First-principles data

| crystal | system | method | remark | O 1s core-level binding energy shift relative to the O average in the defect-free film [eV] |
|---|---|---|---|---|
| amorphous InGaZnO4 | O atom (neighbours Ga at 1.91 Å (which has 4 O), Zn at 1.93 Å (4 O), Zn at 2.13 Å (4 O), In at 2.18 Å (3 O); 2.52 Å from the defect) at an O vacancy (charge 0; the missing O was bonded to 3 In and 1 Zn; nearest metals In at 1.3 Å, In at 2.1 Å, Zn at 2.2 Å, In at 2.9 Å and Ga at 3.0 Å) | r2SCAN ΔSCF | not checked against measurements; a learned potential made the glass | 0.29 |